Within r²SCAN with a full core hole, an O atom (neighbours Zn at 1.86 Å (which has 4 O), Zn at 1.88 Å (4 O), Zn at 1.91 Å (4 O)) in a-GaZnO (Ga:Zn = 1:2) (defect-free, quenched sample 5, 1 eV broadening, energy scale calibrated to ZnO's measured peak) (remark: such values missed their lab check; a learned potential made the glass) is found to have a peak energy of the O K-edge absorption (5th of 5 peaks) of 546.5 eV.

Within r²SCAN with half a core hole, an O atom (neighbours Zn at 1.91 Å (which has 4 O), Zn at 1.93 Å (4 O), In at 2.15 Å (5 O); 3.14 Å from the defect) at an O vacancy (charge +2; the missing O was bonded to 1 In and 3 Zn; nearest metals Zn at 2.5 Å, In at 2.8 Å, Zn at 2.9 Å, Zn at 3.0 Å and Zn at 3.1 Å) in amorphous In-Zn oxide (In:Zn = 1:2) (1 eV broadening, energy scale calibrated to ZnO's measured peak) (remark: such values missed their lab check; a learned potential made the glass) is found to have a peak energy of the O K-edge absorption (5th of 5 peaks) of 544.4 eV.

An O atom (neighbours Zn at 1.86 Å (which has 3 O), Zn at 1.95 Å (4 O), Zn at 2.02 Å (4 O), Zn at 2.12 Å (5 O); 2.69 Å from the defect) at an O vacancy (charge +2; the missing O was bonded to 1 In and 3 Zn; nearest metals Zn at 2.2 Å, Zn at 2.4 Å, Zn at 2.4 Å, In at 2.6 Å and Zn at 3.1 Å) in amorphous In-Zn oxide (In:Zn = 1:3) (1 eV broadening, energy scale calibrated to ZnO's measured peak) was studied in LAK with a full core hole on r²SCAN geometries (remark: such values missed their lab check; a learned potential made the glass), where its peak energy of the O K-edge absorption (5th of 5 peaks) equals 546.2 eV.

An O atom (neighbours Zn at 1.88 Å (which has 4 O), Zn at 1.93 Å (4 O), In at 2.07 Å (5 O); 3.32 Å from the defect) at an O vacancy (charge 0; the missing O was bonded to 3 In; nearest metals In at 1.8 Å, In at 1.9 Å, In at 2.3 Å, Zn at 3.1 Å and Zn at 3.2 Å) in a-InZnO (In:Zn = 1:5) (1 eV broadening, energy scale calibrated to ZnO's measured peak) was studied in r²SCAN with a full core hole (remark: such values missed their lab check; a learned potential made the glass), where its peak energy of the O K-edge absorption (5th of 5 peaks) equals 546.9 eV.

Within LAK with a full core hole on r²SCAN geometries, an O atom (neighbours In at 2.11 Å (which has 5 O), In at 2.14 Å (5 O), In at 2.20 Å (5 O); 3.22 Å from the defect) at an O vacancy (charge +2; the missing O was bonded to 3 In; nearest metals In at 2.3 Å, In at 2.5 Å, In at 3.0 Å, In at 3.6 Å and In at 3.7 Å) in a-InZnO (In:Zn = 5:1) (1 eV broadening, energy scale calibrated to ZnO's measured peak) (remark: such values missed their lab check; a learned potential made the glass; includes a lasting rearrangement of the glass) is found to have a peak energy of the O K-edge absorption (5th of 6 peaks) of 538.6 eV and a peak energy of the O K-edge absorption (6th of 6 peaks) of 546.0 eV.

Within LAK with a full core hole on r²SCAN geometries, an O atom (neighbours Ga at 1.86 Å (which has 5 O), Zn at 1.89 Å (5 O), Zn at 1.90 Å (4 O); 3.94 Å from the defect) at an O vacancy (charge +2; the missing O was bonded to 3 In and 1 Zn; nearest metals Zn at 2.0 Å, In at 2.2 Å, In at 2.6 Å, Zn at 2.8 Å and In at 3.2 Å) in amorphous In-Ga-Zn-O (In:Ga:Zn = 2:1:2) (1 eV broadening, energy scale calibrated to ZnO's measured peak) (remark: such values missed their lab check; a learned potential made the glass) is found to have a peak energy of the O K-edge absorption (5th of 6 peaks) of 543.3 eV and a peak energy of the O K-edge absorption (6th of 6 peaks) of 547.1 eV.

An O atom (neighbours Ga at 1.85 Å (which has 4 O), Ga at 1.87 Å (4 O), Ga at 2.03 Å (4 O); 2.97 Å from the defect) at an O vacancy (charge +2; the missing O was bonded to 3 Ga and 1 Zn; nearest metals Ga at 1.9 Å, Zn at 2.4 Å, Ga at 2.4 Å, Ga at 2.5 Å and Ga at 3.2 Å) in a-GaZnO (Ga:Zn = 5:1) (1 eV broadening, energy scale calibrated to ZnO's measured peak) was studied in r²SCAN with half a core hole (remark: such values missed their lab check; a learned potential made the glass), where its peak energy of the O K-edge absorption (5th of 5 peaks) equals 545.2 eV.

Within r²SCAN with half a core hole, an O atom (neighbours Ga at 1.87 Å (which has 4 O), Ga at 1.95 Å (6 O), In at 2.07 Å (5 O)) in amorphous InGaZnO4 (cooled at 3 K/ps) (defect-free, quenched sample 5, 1 eV broadening, energy scale calibrated to ZnO's measured peak) (remark: such values missed their lab check; a learned potential made the glass) is found to have a peak energy of the O K-edge absorption (5th of 5 peaks) of 546.7 eV.

Within LAK with a full core hole on r²SCAN geometries, an O atom (neighbours Ga at 1.89 Å (which has 3 O), Zn at 1.93 Å (4 O), In at 2.11 Å (5 O); 3.18 Å from the defect) at an O vacancy (charge 0; the missing O was bonded to 2 In, 1 Ga and 1 Zn; nearest metals Zn at 1.7 Å, Ga at 1.7 Å, In at 2.6 Å, In at 3.0 Å and In at 3.7 Å) in amorphous In-Ga-Zn-O (In:Ga:Zn = 3:2:1) (1 eV broadening, energy scale calibrated to ZnO's measured peak) (remark: such values missed their lab check; a learned potential made the glass) is found to have a peak energy of the O K-edge absorption (5th of 5 peaks) of 544.4 eV.

An O atom (neighbours In at 2.03 Å (which has 5 O), In at 2.06 Å (6 O), In at 2.12 Å (6 O)) in am-In2O3 (defect-free, quenched sample 6, 1 eV broadening, energy scale calibrated to ZnO's measured peak) was studied in r²SCAN with a full core hole (remark: such values missed their lab check; a learned potential made the glass), where its peak energy of the O K-edge absorption (5th of 5 peaks) equals 541.1 eV.